Zr$_3$Si$_2$ [#127], (100) slab, 7.1 Å film by DFT (LDA) (remark: doubtful: it includes the strain energy of another functional's geometry) => surface energy per unit area 2.51 J/m²
Al5Sb3PAs [P1] by DFT-r2SCAN (remark: doubtful: it includes the strain energy of another functional's geometry) => enthalpy of formation -0.40 eV atom⁻¹
hcp La [#194] by DFT-PBEsol => unit-cell parameter a 3.668 Å, unit cell dimension c 5.966 Å, theoretical density 6.637 g/cm3, mean nearest-neighbor separation 3.658 Å, shortest interatomic contact 3.658 Å [observed: La (hcp, P63/mmc): density 6.17 g/cm³]
B2 PdAl [#221], (110) slab, 8.6 Å film by optB88-vdW => calculated electronic band gap 0.00 eV
Al$_4$P$_3$As [#38] by PET-OMat-S (machine-learned potential) => enthalpy of formation -0.59 eV atom⁻¹
Ti3CN2 [P21/m] by DFT-PBE => shortest interatomic contact 2.113 Å
SnO$_2$ [#87], (100) slab, 16.0 Å film by MACE-MPA-0 (machine-learned potential) => surface energy per unit area 0.77 J/m²
PtAgCuIn [#47], Au at the Pt position, 25% Au by DFT-PBE => density of states N(E) averaged over approximately E$_F$ ± 0.4 eV 0.361 states/eV per atom